Within LAK on r²SCAN geometries, an O atom (bonded to 2 In and 2 Zn; 3.53 Å from the defect) at interstitial H (charge +1; as a hydroxyl; nearest metals Zn at 2.3 Å, In at 2.5 Å, In at 2.5 Å, In at 2.7 Å and In at 2.8 Å) in In-Zn-O in the amorphous phase (In:Zn at. ratio 1:3) (remark: such values missed their lab check; a learned potential made the glass) is found to have a ¹⁷O NMR quadrupolar coupling parameter C_Q of -2.50 MHz.
A surface Ir atom (bonded to 9 Ir, and to C of the adsorbate; 0.1 Å above the adsorbate-free surface's top heavy atom; one of 2 alike) beside intact adsorbed CoCp2 on adsorbate-free Ir (111) facet (coverage 0.98 per nm²) was studied in PBEsol ΔSCF on r²SCAN+rVV10 geometries (remark: its lab check passed, but had no case like this; partly dissociated, with a bond stretched by over 18%; may be in another magnetic state), where its binding energy of the Ir 4f7/2 photoemission line (zero at the Fermi level, calibrated using one measured line) equals 60.45 eV and its E_B(Ir 4f7/2) − E_B(substrate Ir 4f7/2) equals -0.36 eV.
The band of the torsion of CH3 bonded to N (mixed with the skeletal bend at Hf bonded to three N and O; skeletal bend at N bonded to two C and Hf; one mode per cell) at the reacting site after the step Al-O-H* + Hf(NMe2)4 → Al-O-Hf(NMe2)3* + HNMe2 (earlier: AlMe3 monomer binds at O-H and loses Me as CH4, then H2O replaces the grafted group's Me with OH, releasing CH4 (twice)) on α-cristobalite SiO2(101) with 4.9 single silanols per nm² (1.6 nm² cell) was studied in r²SCAN+rVV10 (remark: such values missed their lab check in r2SCAN+rVV10; the product may have lower forms; less sure, as it couples to atoms that were held), where its ω_harm equals 305 1/cm and its harmonic freq. (deuterated, H → D) equals 266 1/cm.
Within HSE06 ΔSCF, an O atom (bonded to 2 Si at 1.62 to 1.64 Å with an angle of 114°; 2.5 Å from the defect's centre; 4.4 Å into the amorphous SiO2 from the interface) at an O vacancy (charge 0; 5.7 Å into the amorphous SiO2 from the interface) in a stack of orthorhombic Hf0.5Zr0.5O2(100) on amorphous SiO2 (remark: atoms' shifts narrowly missed their lab check; one small model of the interface; the alloy is an ordered stand-in) is found to have an O 1s core-level shift relative to the same atom in the defect-free structure of -0.36 eV.
Within LAK with a full core hole on r²SCAN geometries, an O atom (neighbours Zn at 1.98 Å (which has 4 O), In at 2.07 Å (6 O), In at 2.25 Å (6 O)) in amorphous In-Zn oxide (In:Zn = 2:1) (defect-free, quenched sample 7, 1 eV broadening, energy scale calibrated to ZnO's measured peak) (remark: such values missed their lab check; a learned potential made the glass) is found to have an O K-edge absorption onset at a cross section of 0.25 Mb of 531.11 eV, a center of gravity of the O K-edge absorption from 528 to 548 eV of 537.95 eV, an energy of the 1st of 3 peaks in the oxygen K-edge X-ray absorption spectrum of 532.9 eV, an energy of the 2nd of 3 peaks in the O K-edge XANES of 535.5 eV and an energy position of peak 3 of 3 in the O K-edge absorption spectrum of 537.1 eV.
Within harmonic transition-state theory on r²SCAN+rVV10//rev-vdW-DF2, the surface reaction cyclo[CH(SiI)CHCHCHCH]* -> cyclo[CH(Si)CHCHCHCH]* + I* on the (110) face of tetragonal MoSi2, Mo/Si-terminated (remark: the same calculation in rev-vdW-DF2 missed its lab check on barriers; no saddle, as the path falls straight to the products) is found to have a lg(k_fwd/s⁻¹) at 200 °C of 10.1, a lg(k_fwd/s⁻¹) at 300 °C of 10.8, a lg(k_fwd/s⁻¹) at 400 °C of 11.3 and a log₁₀(k_−1/s⁻¹), reverse step, per site with θ = 1 for each reacting adsorbate, T = 300 °C of 11.6.
Within r²SCAN-D4//rev-vdW-DF2, solid Os(C9H12)(C6H10)(CO) (C9H12 has SMILES C1=CC2CC=CC(C1)C2, C6H10 has SMILES C=C(C)C(=C)C) (molecular crystal, space group P-1, 2 formula units per primitive cell, hypothetical packing copied from the Ru analogue) (remark: the same calculation in rev-vdW-DF2 missed its lab check on differences between like compounds) is found to have a static energy of sublimation ΔE_sub, phonons and molecular vibrations excluded of 100.2 kJ mol⁻¹, an enthalpy of sublimation at 298 K of 96.1 kJ mol⁻¹ and a D4 contribution to ΔE_sub (static) of 69.5 kJ mol⁻¹.
the gas-phase silylation NbI5 + SiHCl3 → Nb(SiCl3)I4 + HI was studied in transition-state theory with Eckart tunneling on r²SCAN-D4//ωB97X-D3(BJ) (remark: not checked against measurements), where its log10 k at 100 °C (high-pressure limit, k in cm³ molecule⁻¹ s⁻¹) equals -31.1, its log10 k at 200 °C (high-pressure limit, k in cm³ molecule⁻¹ s⁻¹) equals -28.0, its log10 k at 300 °C (high-pressure limit, k in cm³ molecule⁻¹ s⁻¹) equals -25.9 and its log10 k at 400 °C (high-pressure limit, k in cm³ molecule⁻¹ s⁻¹) equals -24.5.
Within ωB97M-V/SMD//B3LYP-D4, the aqueous cleavage of the Si-N bond of Si(OSi(OH)3)(OH)2-NHSiH3 (a cluster model of nitride with silica on it) by OH⁻ with N(CH3)4⁺ (3 further explicit waters, etchant at 1 mol/L, its parts already together, associative path) (remark: this method missed its lab check; ωB97M-V's Si-N barriers are far below those from measured etch rates) is found to have a Δ‡G at 25 °C (greatest increase from the reactants or any preceding local minimum) of 53.4 kJ mol⁻¹ and a log10 of the Eyring rate constant per bond (s⁻¹) at 25 °C and 1 M preassociated etchant of 3.4.
An ordered monolayer of the phosphonic acid C10H6F17O3P (R-PO(OH)2 → RPO3H* + ½ H2, R = 1H,1H,2H,2H-perfluorodecyl) on Co(0001) (clean surface) (2.72 molecules per nm², 1 per cell) was studied in rev-vdW-DF2 (remark: this kind of calculation missed its lab check; such changes were mostly too negative), where its work function shift relative to the uncoated surface equals -0.80 eV.
amorphous Ta50N32O18 with one added Bi atom (relaxed from the largest voids, mean over sites) was studied in DFT (r2SCAN) (remark: not checked against measurements; a learned potential made the glass), where its insertion energy relative to bulk Bi equals 2.08 eV.
K diffusing by the vacancy mechanism in Pd2Si (P-62m) (on Pd's site, paired with a vacancy of Pd) was studied in DFT (r2SCAN), where its q_Bader(K) at the transition state equals 0.66 e, its magnetic moment of K at the transition state equals 0 μ_B, its relaxation volume at the saddle point equals 17.3 Å³, its minimum K-Pd distance at the transition state equals 2.80 Å and its minimum K-Si distance at the transition state equals 3.05 Å.
A Ni substitutional on B (Ni(B)) in cubic BAs (F-43m) (in its lowest form at each charge) was studied in hybrid DFT (HSE06) (remark: a charge isn't stable at this strain; not checked against measurements), where its ε(-1/-2) − E_VBM at -2% (001) biaxial strain, lowest-energy orientation equals 1.561 eV and its ε(-1/-2) − E_VBM at +2% (001) biaxial strain, lowest-energy orientation equals 1.478 eV.
Within DFT (r2SCAN), the N-Mg pair (N(P)–Mg(In)) in InP (charge -1, C3v symmetry, local vibrational mode: the 3rd highest of 4, in a phonon gap) is found to have a fraction of the mode's kinetic energy localized on the defect's Mg atom of 0.42, a largest single-atom fractional contribution to the mode kinetic energy among the 3 P neighbors 2.60 Å away from the Mg of the defect of 0.09, a fraction of the mode's kinetic energy on a P atom 2.60 Å from the defect's Mg atom (2nd largest fraction among 3 such atoms) of 0.09, a 3rd largest fractional contribution to the mode kinetic energy among the 3 P neighbors 2.60 Å away from the Mg of the defect of 0.06, a fraction of the mode's kinetic energy localized on the defect's N atom of 0.05 and a highest single-atom kinetic energy fraction of the mode among 3 In neighbors at 2.23 Å from the defect N atom of 0.05.
Within DFT (r2SCAN), O on S's site next to Ti on Mo's site in 2H-MoS2 (P63/mmc) (2H polytype, at the measured lattice, charge -2, Cs symmetry, local vibrational mode: the 2nd highest of 3) (remark: may lie within the host's longitudinal optical band) is found to have a harmonic vibrational wavenumber of 496 1/cm.
The H-Ca pair (H(i)–Ca(Hf)) in monoclinic HfO2 (P21/c) (net spin 0 μB at charge +1 and 1 μB at charge 0, in a metastable form at charge 0) was studied in DD-r²SCAN (remark: one charge is never the lowest (negative U); the carrier changes its orbital on the way; one vibration describes it poorly; the host also self-traps holes; such barriers missed their lab check, and real ones can be far lower), where its classical hole capture barrier at charge 0 from the configuration coordinate diagram equals 0.75 eV.